| Crystal | Theory | Remark | Enthalpy of the singlet transition state relative to the separated reactants at 298 K [kJ/mol] |
|---|---|---|---|
| oxidative addition reaction Pt(CH2CHCH2)2 + HBr → PtH(CH2CHCH2)2Br in the gas phase | ωB97M-V//ωB97X-D3(BJ) | this method missed its lab check on activation energies | 56.7 |
| gas-phase formation of Ti(CH3)F3 and In(CH3)2F from TiF4 and In(CH3)3 via ligand exchange | ωB97M-V//ωB97X-D3(BJ) | not checked against measurements; the saddle lies below the separated products; a lower saddle may exist | -0.1 |